First-principles data

crystal, symmetry, functional, refractive index for 589 nm light polarised at an angle of 61° to the a-axis, b-axis refractive index at 589 nm, "refractive index (589 nm, 27° from c)"
Li₂CaOsO₆, "P2₁/c, No. 14", r2SCAN shifted to the HSE06 gap, 3.12, 3.27, 3.43